Calculated properties

According to DFT (LDA), Co5Al4Ge in P4/mmm (+1% uniaxial strain along [001], other dimensions held) has a density of electronic states g(E) within roughly 0.2 eV on either side of the Fermi level of 0.626 states/eV per atom, a spin polarization near the Fermi level of 14.73 % and a maximum atom-resolved spin moment of 0.450 μ_B.
At the DFT (LDA) level, MoGeO2 in R-3m, #166 (uniaxial strain ε = -3% along [11-20]) shows a density of electronic states g(E) within roughly 0.2 eV on either side of the Fermi level of 0.340 states/eV per atom and an average electron speed at the Fermi level of 6.069 10⁵ m/s.
According to r2SCAN+SOC, Sc2AsTe in R3m has a density of electronic states g(E) within roughly 0.2 eV on either side of the Fermi level of 0.557 states/eV per atom and an average electron speed at the Fermi level of 3.314 10⁵ m/s.
According to MS-PBEl, Ta5Hg in P4/mmm, #123 (cell parameters taken from Zr5Hg) has a density of electronic states g(E) within roughly 0.2 eV on either side of the Fermi level of 0.988 states/eV per atom.
At the DFT-r2SCAN level, Mg4RhPd2Au in R-3m, #166 shows a density of electronic states g(E) within roughly 0.2 eV on either side of the Fermi level of 0.401 states/eV per atom.
At the DFT-r2SCAN level, CaAlSi in P4/nmm, #129 shows a density of electronic states g(E) within roughly 0.2 eV on either side of the Fermi level of 0.590 states/eV per atom, a directionally averaged bare plasma frequency of 4.473 eV, an in-plane Drude plasma frequency of 4.966 eV, a Drude plasma energy ħω_p along the c axis of 3.272 eV, a directionally averaged resistivity–mean free path product of 14.05 10⁻¹⁶ Ω m² and a basal-plane ρλ of 12.00 10⁻¹⁶ Ω m².
At the vdW-DF2 level, PdCuAl2 in Fm-3m, #225 shows a density of electronic states g(E) within roughly 0.2 eV on either side of the Fermi level of 0.213 states/eV per atom and an average electron speed at the Fermi level of 12.24 10⁵ m/s.
According to r2SCAN+SOC, Mn2CoAl3 in P4/mmm, #123 has a density of electronic states g(E) within roughly 0.2 eV on either side of the Fermi level of 0.399 states/eV per atom, a maximum atom-resolved spin moment of 2.872 μ_B and a highest atom-resolved orbital moment m_L in absolute value of 0.014 μ_B.